DFT results

With MS2, we obtain for MnMg2Se3 (Imm2, no. 44) (at 1 GPa) (remark: doubtful) a directional harmonic mean hole mass ⟨1/mh*⟩⁻¹ of 0.525 m_0.
With r2SCAN+rVV10, we obtain for Sn2Sb2Te5 (P-3m1, no. 164) a directional harmonic mean hole mass ⟨1/mh*⟩⁻¹ of 0.105 m_0.
With PBEsol, we obtain for In2AgLiSe4 (I-4, no. 82) (biaxially strained by -1% in the (100) plane) a directional harmonic mean hole mass ⟨1/mh*⟩⁻¹ of 0.286 m_0, an E_strained − E_unstrained of 0.653 meV/atom and a ⟨σ∥⟩ (tension positive) of -0.396 GPa.
With r2SCAN+D3(BJ)-ATM, we obtain for C7H10NO5P (P-1, no. 2) (at 2 GPa) a directional harmonic mean hole mass ⟨1/mh*⟩⁻¹ of 1.964 m_0.
With PBEsol, we obtain for Zr3Sr4O10 (I4/mmm, no. 139) (+1% [100] uniaxial strain) a directional harmonic mean hole mass ⟨1/mh*⟩⁻¹ of 1.366 m_0, an E_strained − E_unstrained of 1.123 meV/atom and a uniaxial tensile stress (negative in compression) of 2.637 GPa.
Calculations on C12H12Cl12 (P-1, no. 2) with rVV10 yield a directional harmonic mean hole mass ⟨1/mh*⟩⁻¹ of 3.619 m_0.
Calculations on Sr2SiS4 (P21/m, no. 11) with WC (remark: doubtful) yield a directional harmonic mean hole mass ⟨1/mh*⟩⁻¹ of 0.913 m_0.
With rSCAN, we obtain for GaYO3 (Pm-3m, no. 221) (lattice parameters set to LaGaO3 values) a directional harmonic mean hole mass ⟨1/mh*⟩⁻¹ of 0.824 m_0.
With PBEsol+U, we obtain for VSc2PO8 (I-4m2, no. 119) a directional harmonic mean hole mass ⟨1/mh*⟩⁻¹ of 4.935 m_0.
Calculations on Mg2SnSiAs4 (I-4) (-2% biaxial strain in the (100) plane) with PBEsol yield a directional harmonic mean hole mass ⟨1/mh*⟩⁻¹ of 0.265 m_0, a median optical transition energy E_med of 3.607 eV, an E_strained − E_unstrained of 4.820 meV/atom and a ⟨σ∥⟩ (tension positive) of -1.538 GPa.
With r2SCAN+rVV10+SOC, we obtain for CdAt2 (R-3m) a directional harmonic mean hole mass ⟨1/mh*⟩⁻¹ of 0.367 m_0.
Calculations on chloranil (C6Cl4O2) (at 3 GPa) with r2SCAN+rVV10 yield a directional harmonic mean hole mass ⟨1/mh*⟩⁻¹ of 1.668 m_0.
With LDA, we obtain for Sn2CdMgO4 (Pmm2, no. 25) (remark: doubtful) a directional harmonic mean hole mass ⟨1/mh*⟩⁻¹ of 0.815 m_0.
Calculations on ZnInGaSe3Te (P1) (-1.2% uniaxial strain along [100]) with PBEsol yield a directional harmonic mean hole mass ⟨1/mh*⟩⁻¹ of 0.223 m_0, an E_strained − E_unstrained of 0.403 meV/atom and a uniaxial tensile stress (negative in compression) of -0.377 GPa.
Calculations on GeBiTe3 (P-31m, no. 162) with r2SCAN+D3(BJ) yield a directional harmonic mean hole mass ⟨1/mh*⟩⁻¹ of 0.372 m_0.
With r2SCAN+D3(BJ), we obtain for Al2GaAs3 (P3m1, no. 156) (biaxially strained by +3.6% in the (0001) plane) a directional harmonic mean hole mass ⟨1/mh*⟩⁻¹ of 0.200 m_0.
Calculations on TlBiF6 (Fm-3m, no. 225) (+1.2% [001] uniaxial strain) with HSE06 (remark: doubtful) yield a directional harmonic mean hole mass ⟨1/mh*⟩⁻¹ of 0.692 m_0.
Calculations on Zn4CdS2Se3 (Imm2, no. 44) (biaxially strained by -3% in the (100) plane) with PBEsol+D3(BJ) yield a directional harmonic mean hole mass ⟨1/mh*⟩⁻¹ of 0.289 m_0, an E_strained − E_unstrained of 13.50 meV/atom and a ⟨σ∥⟩ (tension positive) of -3.350 GPa.
Calculations on ScCuTe2 (I-42d, no. 122) with LDA (remark: doubtful) yield a directional harmonic mean hole mass ⟨1/mh*⟩⁻¹ of 1.643 m_0.
With r2SCAN+rVV10, we obtain for H2Ca2O3 (P-3m1, no. 164) (-0.8% [11-20] uniaxial strain) (remark: doubtful) a directional harmonic mean hole mass ⟨1/mh*⟩⁻¹ of 1.563 m_0.
With GLLB-SC, we obtain for RbAlP (C2/m) (+1.6% uniaxial strain along [010], other dimensions held) a directional harmonic mean hole mass ⟨1/mh*⟩⁻¹ of 0.572 m_0.
Calculations on Kr (Im-3m, no. 229) with PBEsol+D3(BJ) (remark: doubtful) yield a directional harmonic mean hole mass ⟨1/mh*⟩⁻¹ of 2.055 m_0.
With vdW-DF, we obtain for SnHf4S9Se (P3m1, no. 156) a directional harmonic mean hole mass ⟨1/mh*⟩⁻¹ of 0.318 m_0.
With PBEsol, we obtain for MgInAlTe4 (I-4) a directional harmonic mean hole mass ⟨1/mh*⟩⁻¹ of 0.275 m_0, a Hill shear modulus of 15.04 GPa, a Young's modulus (Voigt–Reuss–Hill average) of 38.16 GPa, a c11 of 38.68 GPa and a c12 of 20.85 GPa.
Calculations on CIP (Pmmn, no. 59) with rev-vdW-DF2 yield a directional harmonic mean hole mass ⟨1/mh*⟩⁻¹ of 1.327 m_0.
With LDA, we obtain for ZnSnSeTe (P21/m, no. 11) a directional harmonic mean hole mass ⟨1/mh*⟩⁻¹ of 0.445 m_0.
With mBEEF, we obtain for Al4HgAs4Se (R3m, no. 160) (lattice parameters set to HgGa4As4Se values) a directional harmonic mean hole mass ⟨1/mh*⟩⁻¹ of 0.366 m_0.
With PBEsol, we obtain for TaLi7O6 (R3, no. 146) a directional harmonic mean hole mass ⟨1/mh*⟩⁻¹ of 1.146 m_0.
With r2SCAN+D3(BJ), we obtain for C4H5N3O2 (P1) a directional harmonic mean hole mass ⟨1/mh*⟩⁻¹ of 1.596 m_0.
Calculations on C2H8IN (C2/m, no. 12) (at 3 GPa) with GLLB-SC (remark: doubtful) yield a directional harmonic mean hole mass ⟨1/mh*⟩⁻¹ of 2.534 m_0.
With PBEsol, we obtain for TeSe3O (P1, no. 1) (+3% equibiaxial strain in (001), other strain components zero) (remark: doubtful) a directional harmonic mean hole mass ⟨1/mh*⟩⁻¹ of 0.801 m_0.
Calculations on Sr3Ga3Ge2TaO14 (P321, no. 150) (biaxially strained by +2% in the (0001) plane) with r²SCAN (remark: doubtful) yield a directional harmonic mean hole mass ⟨1/mh*⟩⁻¹ of 3.108 m_0.